DFT results

[harmonic transition-state theory on rev-vdW-DF2] reaction Rh(EtCp)(chd)* → Rh(chd)* + (EtCp)* on Rh(111) precovered with 1.3 (EtCp) per nm², 1.57 nm² cell, chd: 1,3-cyclohexadiene (remark: this method missed its lab check on clean surfaces' barriers; the path may rise further; any barrier to entering the layer is left out; only an estimate, as no saddle converged; may be too fast, as any rise to the separated fragments isn't counted): log₁₀ of the reaction probability per gas-surface collision at 300 °C, without blocking by the layer = 0.0